Simulation summary

HSE06 at r2SCAN's lattice run on α-alumina, carbon substituting for aluminum next to carbon substituting for aluminum, C_i-symmetric center with net charge +2 finished: mean distance from C to 2 O neighbours (for the other of the defect's two C) = 1.283 Å, mean distance from C to 2 O neighbours (for one of the defect's two C) = 1.283 Å
r²SCAN run on alpha-quartz silica (#154), carbon substituting for silicon next to an oxygen monovacancy, q = -2, point group C1 (remark: the structure may be metastable in r2SCAN) finished: mean distance from C to 2 O neighbours (for the defect's C) = 1.436 Å, net spin moment = 0 μB
PBEsol at r2SCAN's lattice run on monoclinic hafnium oxide (#14), carbon substituting for oxygen next to tin substituting for hafnium, net charge +2, oxygen site of coordination number 3, defect symmetry C1 finished: mean distance from C to 2 O neighbours (for the defect's C) = 1.413 Å
r²SCAN run on bixbyite In2O3 (Ia-3), C on O's site, charge +2, C1 symmetry finished: mean distance from C to 2 O neighbours (for the defect's C) = 1.286 Å, net spin moment = 0 μB
PBEsol at r2SCAN's lattice run on HfZrO4 (Pc), C on O's site next to Mg on Hf's site, polar orthorhombic phase, Hf and Zr in alternate (001) planes, charge +2, at a 3-fold site of O, C1 symmetry finished: mean distance from C to 2 O neighbours (for the defect's C) = 1.313 Å
PBEsol at r2SCAN's lattice run on m-zirconia, carbon substituting for oxygen next to magnesium substituting for zirconium, net charge +4, oxygen site of coordination number 3, defect symmetry C1 finished: mean distance from C to 2 O neighbours (for the defect's C) = 1.272 Å